First-principles data

[hybrid DFT (HSE06)] monoclinic HfO2 in P21/c, C on O's site next to Sn on Hf's site, on the O site with 3 Hf neighbours at a mean 2.08 Å, net spin 0 μB at charge +2 and 1 μB at charge +1, in a metastable form at charge +1 (remark: it has rearranged away from the named sites; one charge is never the lowest (negative U); such barriers missed their lab check, and real ones can be far lower): Marcus capture barrier (electron capture at charge +2) = 0.00 eV
[r2SCAN-D4/SMD//B3LYP-D4] the aqueous cleavage of the Si-O bond of Si(OH)3-OSi(OH)2F (a cluster model of SiO2) by HF2⁻, 3 further explicit waters, etchant at 1 mol/L, associative path (remark: this method missed its lab check): Gibbs energy barrier at 25 °C (largest rise from the reactants or any minimum reached first) = 54.9 kJ/mol, log10 of the Eyring rate per bond in s⁻¹ (25 °C, 1 mol/L of etchant) = 3.2
[optB88-vdW//rev-vdW-DF2] surface reaction MoOCl4* + SiI3* → MoOCl3* + SiClI3* on the mixed Mo/Si-terminated (110) surface of tetragonal MoSi2 (remark: this method puts whole depositions too far uphill): reaction energy (each species adsorbed separately) = -0.27 eV
[r2SCAN+rVV10] fivefold site on the (100) surface of ScF3, top Sc atom (originally bonded to 5 F) carrying 1 PEt3, 1.62 nm² supercell (remark: includes a rearrangement of the surface): Bader charge of the Sc atom = 2.22 e, total Bader charge of the ligands = 0.18 e, outward displacement of the Sc atom = 0.19 Å, length of the Sc atom's shortest bond to the surface = 2.01 Å, number of the Sc atom's remaining bonds to the surface = 5
[r2SCAN+rVV10//rev-vdW-DF2] N2H4(ads) → NH2NH(ads) + H(ads) on Rh(211) at a CH2CHCH2 precoverage of 2.8 nm⁻², supercell area of 1.07 nm² (remark: the same calculation in rev-vdW-DF2 missed its lab check on clean surfaces' barriers; the slab's lower magnetic state isn't used): activation barrier from the adsorbed reactant = 0.78 eV, energy of the transition state less that on the clean surface, both relative to the gas = 0.47 eV
[DFT (PBEsol)] a 3-atom Mg cluster on TiN(111), with a full layer of F in the places of the next N, lowest form found, unreacted with the surface (remark: the same calculation in r2SCAN+rVV10 missed its lab check; an idealized termination): binding energy per atom against isolated adatoms (positive if bound) = 0.47 eV, energy to detach one atom as an isolated adatom = 0.84 eV, energy per atom relative to the bulk metal = 1.21 eV, binding energy per atom against free atoms (positive if bound) = 0.51 eV
[rev-vdW-DF2] SiCl4(ads) on (Co,Si)-terminated CoSi(100) with Cl preadsorbed at 6.8 nm⁻², supercell area of 1.17 nm²: longest Cl-Si bond length within the adsorbate = 2.04 Å
[r2SCAN with semicore states] amorphous InZnO_x (In/Zn = 1/5), O atom (bonded to 2 In and 2 Zn at 1.95 to 2.37 Å), quenched structure 4, no defects (remark: such values missed their lab check; a learned potential made the glass): quadrupole coupling C_Q of ¹⁷O = -2.15 MHz
[DFT (r2SCAN)] amorphous InZnO_x (In/Zn = 2/1), In atom (with a share of the trapped electrons; neighbours O at 2.14, 2.16, 2.21 and 2.62 Å; nearest metal Zn at 2.65 Å; 3.39 Å from the defect) at interstitial H (charge -1; as a hydroxyl; nearest metals Zn at 2.4 Å, Zn at 2.6 Å, In at 2.7 Å, In at 2.8 Å and In at 2.8 Å) (remark: a learned potential made the glass; it may ionize in a larger cell; metals trap two of the electrons, and in HSE06 such forms are almost never as stable as charge +1): gain of s electrons in the atom's sphere (relative to the same atom without the defect) = 0.20
[DD-RSH-CAM] ordered In0.25Al0.75As in P-43m, Pb(In) defect, atomically ordered alloy: distance from the Pb atom to its nearest neighbour, As (charge -1) = 2.81 Å, displacement of the Pb atom from the lattice site (charge -1) = 0.04 Å
[r2SCAN+rVV10] tetragonal (P42/nmc) Hf0.25Zr0.75O2 with Ga on 12.5% of the cation sites and compensating vacancies on 3.12% of the O sites, stress-free, one quasi-random Zr21Hf7Ga4O62 cell (remark: the tetragonal cell is distorted, and is tetragonal only on average): effective coordination number of O = 3.2, mean bond length of O = 2.107 Å
[hybrid DFT (HSE06)] diamond cubic elemental silicon, defect pair of an Au substitutional and the vanadium interstitial, charge +2, spin 1, about C2v symmetry, nucleus: Si with 4 Si at 2.35 to 2.42 Å and 1 V at 2.77 Å, 2.77 Å from the atom with the most spin, mean of 4 alike (remark: the isotropic part lacks core polarization): principal ²⁹Si hyperfine value (smallest in size) = 2.01 MHz, principal ²⁹Si hyperfine value (middle in size) = 3.55 MHz, principal ²⁹Si hyperfine value (largest in size) = -9.54 MHz
[DFT (r2SCAN)] interstitial O near the interface of Al2O3 on 4H-SiC(0001), 5.0 Å into the 4H-SiC from interface 2, the C face, (000-1), of 4H-SiC against Al2O3, bonded to 1 C + 2 Si at charge +2, bonded to 3 Si at charge -2 (remark: one site in one model; involves a charge that breaks a bond of the interface's own; the same calculation in HSE06 missed its lab check): effective correlation energy U (charge 0) = 2.18 eV, effective correlation energy U (charge -1) = 0.64 eV
[r2SCAN+rVV10] SiO2(101)-supported W_3 (α-cristobalite phase, 2.4 –OSiMe3 and 2.4 –OH per nm² of surface), most favorable stacked or standing-up configuration (remark: may include a change of the surface itself; an atom lies within the surface): shortest W-W distance within the cluster = 2.21 Å, shortest distance to a surface H atom = 2.29 Å, net Bader charge on the cluster = 0.37 e, net Hirshfeld spin moment on the cluster = 0.0 μB, adhesion energy against the free cluster frozen in this shape (positive if bound) = 1.96 eV
[LC-ωPBE-D3(BJ)/SMD//B3LYP-D4] reaction of HF with SiF3–NHCH3 (model compound for SiCN) that cleaves the Si–N linkage in aqueous solution, with 3 extra explicit water molecules and 1 M etchant, via an associative route (remark: this method missed its lab check; ωB97M-V's Si-N barriers are far below those from measured etch rates): Gibbs energy barrier at 25 °C (largest rise from the reactants or any minimum reached first) = 81.1 kJ/mol, log10 of the Eyring rate per bond in s⁻¹ (25 °C, 1 mol/L of etchant) = -1.4
[r2SCAN+rVV10//rev-vdW-DF2] Cu(P(CH3)3) adsorbed on Al-terminated θ-CuAl2(001) precovered with 10.9 Al per nm², supercell area of 1.83 nm² (remark: the same calculation in rev-vdW-DF2 missed its lab check on clean surfaces; the clean surface's cell may differ in width): change in adsorption energy from the clean surface (positive if weaker) = -0.68 eV